First-principles data

According to DFT-r2SCAN, monoclinic Sc5TiC4 [C2/m] has a N_3d(EF) of Sc in states/(eV·Sc atom) of 0.22, a N_3d(EF) of Ti in states/(eV·Ti atom) of 0.35 and a N_2p(EF) of C in states/(eV·C atom) of 0.074.